Computed values

optB88-vdW on rev-vdW-DF2 geometries gives an ordered monolayer of the thiol C18H38S (R-SH → RS* + ½ H2, R = octadecyl) on bare RuAl(110) (3.99 molecules per nm², 1 per cell) (remark: this kind of calculation missed its lab check; r2SCAN+rVV10's magnetism here may be an artefact; such changes were mostly too negative; noisy by about 0.05 eV) a work-function modification Δϕ due to the coating of -1.20 eV. rev-vdW-DF2//r2SCAN+rVV10 predicts that the etch step (*N)SiF3 + HCl(g) + NH3(g) → *NH + NH3(g) + SiClF3(g) (HCl breaking the last Si-N back bond, with NH3 as the proton's relay; once the site has reacted with 2 HF) on β-Si3N4(0001) with 6.0 NH2 and 6.0 NH per nm² (1.50 nm² cell) (remark: not checked against measurements) has a ΣE(isolated products) − ΣE(isolated reactants) of -0.18 eV, an adsorbed product complex energy with respect to the isolated reactants of -1.44 eV and an energy required to desorb both gaseous products of 1.26 eV. r2SCAN-D4/SMD//B3LYP-D4 gives the aqueous cleavage of the Si-C bond of SiF3-CH=CH2 (a cluster model of a low-k film, as made or after a plasma) by water (+3 explicit H2O, pure H2O, associative, not the lowest path found) (remark: this method missed its lab check) a Δ‡G at 25 °C (greatest increase from the reactants or any preceding local minimum) of 96.8 kJ mol⁻¹. RPBE gives indium solute at the Σ11[1-10](332) symmetrical tilt grain boundary in face-centered cubic copper (solute coverage of one atom per 1.20 nm²) (remark: the same calculation in r2SCAN missed its lab check) an E_seg,min (from a bulk Cu substitutional site, negative if bound) of -0.57 eV. PBEsol predicts that perovskite BaZrO3 with 2 substitutional Bi_Ba and 1 V_Ba in 8 formula units (lowest-energy arrangement found, stress-free, space group P4mm, pseudocubic axes with a ≤ b ≤ c, single domain at 0 K, clamped strain) (remark: the same calculation in r2SCAN+rVV10 missed its lab check; the cell is polar, so this may be a frozen ferroelectric's response) has a mean static dielectric constant ε0 of 30.6, a static dielectric tensor component εaa of 31.8, a zero-frequency dielectric constant for E ∥ b of 31.8 and a static relative permittivity along the c axis of 28.2. r2SCAN+rVV10 predicts that a freestanding (011)-oriented ZrO2 thin film 6 cation layers thick, cut from the ferroelectric orthorhombic Pca2_1 phase (polarization along c, per 38 Å² cell: 3 H2O on each side, 1 H⁺ removed from the positive side and added to the negative side) (remark: not checked against measurements; the bare film is only metastable) has a total adsorption energy E_ads of H2O per cell, referenced to the clean film (negative = exothermic) of -10.021 eV. r2SCAN on HSE06 geometries predicts that Ir on Hf's site in monoclinic HfO2 (P21/c) (charge +2, spin 3/2, about C1 symmetry, nucleus: O with 1 Ir at 1.99 Å and 3 Hf at 2.21 to 2.40 Å, 1.99 Å from the atom with the most spin) (remark: the ground state is unsure) has an electric quadrupole interaction constant eQV_zz/h of O-17 of -4.72 MHz and a N↑ − N↓ in the atom's Voronoi cell of 0.141 electrons. rev-vdW-DF2 gives the sublimation of Dy(C5H5)2Cl (chain structure, space group P212121, 4 formula units per primitive cell) (remark: this method missed its lab check on differences between like compounds) a ΔZPE of sublimation of -4.3 kJ mol⁻¹. rev-vdW-DF2//r2SCAN+rVV10 predicts that the reaction Ga(dmae)3* + 3 H* (on O) → Ga vacancy holding 3 H + Ga(dmae)3(g) (dmae = 2-dimethylaminoethoxide) at a top Ga atom (originally bonded to 3 O) on bare (010) surface of β-Ga2O3 (simulation cell with a 1.37 nm² cross-section parallel to the surface) (remark: not checked against measurements; a state may be metastable; crowded by its periodic images; the surface is metastable, as it has a lower form) has an E_des of the etch product of 4.27 eV. r2SCAN+rVV10 gives a neutral Se atom on As's site in GaAs(111)B-2×2 free of foreign adsorbates (cell cross-section 1.66 nm² parallel to the surface) (remark: this method missed its lab check; includes a rearrangement of the surface) an E_seg (atomic layer 5 → adatom-bearing site in layer 1, negative = favorable) of -0.63 eV. PBEsol at r2SCAN's lattice gives a silicon–zinc defect pair (Si_Al–Zn_Al) in α-aluminum(III) oxide (R-3c, no. 167) (charge +1, C1 symmetry, atom: the defect's Si, with 6 O as neighbours) a highest single-atom vibrational wavenumber with all other atoms frozen of 539 cm^-1. optB86b-vdW on r2SCAN geometries predicts that aluminum diffusion via vacancies in orthorhombic dinickel silicide (Ni2Si) (Pnma, no. 62) (at a Ni lattice site with a paired Ni vacancy, cell axes ordered b < a < c) (remark: the same calculation in r2SCAN missed its lab check) has an activation energy for diffusion with a frozen-in vacancy concentration of 1.11 eV. binary-encounter-Bethe (BEB) theory on G0W0 levels//ωB97X-D3(BJ) predicts that gaseous InMe2(NSi2H6) (name: (disilylamido)dimethylindium) (remark: not checked against measurements) has a k_ion (Maxwellian electrons, kBT = 2 eV) of 5.8e-16 m³/s, a k_ion (Maxwellian electrons, kBT = 3 eV) of 4.8e-15 m³/s, a k_ion (Maxwellian electrons, kBT = 5 eV) of 3.2e-14 m³/s and a k_ion (Maxwellian electrons, kBT = 10 eV) of 1.6e-13 m³/s. r2SCAN (VASP) gives B solute atom at an In lattice site, coherent TB on (111), in cubic indium monophosphide (InP) (F-43m, no. 216) (rotation twin, q = 0, ΔE = E(defect at twin) − E(defect in bulk)) (remark: not checked against measurements; a relaxation didn't converge) a site energy at 1.3 Å from the fault center toward the anion face (hexagonal stacking) of 0.054 eV, a site energy at 2.1 Å from the fault center toward the cation face (cubic stacking) of -0.017 eV, a relative defect energy ΔE at a cubic (k) site 4.7 Å from the fault mid-plane towards the anion-polar face of 0.010 eV and a site energy at 5.6 Å from the fault center toward the cation face (cubic stacking) of -0.001 eV. RPBE-D3//r2SCAN+rVV10 predicts that SiH2Cl2 adsorbed on Ge(111), with one Cl on each top Ge atom (coverage 0.80 per nm², intact) (remark: not checked against measurements) has an adsorption energy E_ads (negative = exothermic) of -0.23 eV. detailed balance with unit sticking on RPBE//rev-vdW-DF2 predicts that the CH3CHCH2/Ir(100) adsorption system (remark: the same calculation in rev-vdW-DF2 missed its lab check on binding energies) has a log10(k_des/s⁻¹) at 200 °C of 10.6, a log10(k_des/s⁻¹) at 300 °C of 11.8 and a log10(k_des/s⁻¹) at 400 °C of 12.6.